Calculated properties

[r²SCAN on HSE06 geometries] α-aluminum oxide (R-3c), Ge_Al-N_O, charge state -1, total spin 1/2, approximate point group C1 (remark: this charge is never the stable one): total spin-up minus spin-down population of the Al atoms = 0.02 electrons, total spin-up minus spin-down population of the Ge atoms = 0.42 electrons, total spin-up minus spin-down population of the N atoms = 0.10 electrons, total spin-up minus spin-down population of the O atoms = 0.46 electrons